## GeSi5N8 (space group F-43m), -1.6% uniaxial strain along [111]
r²SCAN results
remark: without LO-TO splitting
maximum zone-center phonon frequency (no LO-TO splitting): 1007 cm⁻¹

## Rh2Zn4GeSi (space group P-6m2)
GGA-PBEsol results
remark: without LO-TO splitting
maximum zone-center phonon frequency (no LO-TO splitting): 363 cm⁻¹

## monoclinic Cd2BN2Cl (space group C2/c, #15)
GGA-PBEsol results
remark: without LO-TO splitting
maximum zone-center phonon frequency (no LO-TO splitting): 1691 cm⁻¹

## rhombohedral PbSi3CGe3 (space group R3m, #160)
GGA-PBEsol results
remark: without LO-TO splitting
maximum zone-center phonon frequency (no LO-TO splitting): 729 cm⁻¹

## cubic manganese hexafluorozirconate (space group Fm-3m, #225), fixed MnTiF6 cell
HSE results
remark: without LO-TO splitting
maximum zone-center phonon frequency (no LO-TO splitting): 745 cm⁻¹

## RbLiI2 (space group Cmcm)
GGA-PBEsol results
remark: without LO-TO splitting
maximum zone-center phonon frequency (no LO-TO splitting): 318 cm⁻¹

## rhombohedral Pd3Se2 (space group R32, #155), under an applied pressure of 5 GPa
GGA-PBEsol results
remark: without LO-TO splitting
maximum zone-center phonon frequency (no LO-TO splitting): 245 cm⁻¹

## D1a WNi4
MACE-MPA-0 (machine-learned potential) results
remark: without LO-TO splitting
maximum zone-center phonon frequency (no LO-TO splitting): 225 cm⁻¹

## hexagonal CsIrS2 (space group P63/mmc, #194)
SOGGA11 results
remark: without LO-TO splitting
maximum zone-center phonon frequency (no LO-TO splitting): 327 cm⁻¹

## cubic NaRa2O6Br (space group Fm-3m, #225), -1.5% (001) biaxial strain
N12-SX results
remark: without LO-TO splitting
maximum zone-center phonon frequency (no LO-TO splitting): 677 cm⁻¹

## cubic TaRhCo4 (space group F-43m, #216)
r²SCAN results
remark: without LO-TO splitting
maximum zone-center phonon frequency (no LO-TO splitting): 352 cm⁻¹

## orthorhombic HfNb5 (space group Cmmm, #65), fixed TaNb5 cell
PET-OMat-S (machine-learned potential) results
remark: without LO-TO splitting
maximum zone-center phonon frequency (no LO-TO splitting): 190 cm⁻¹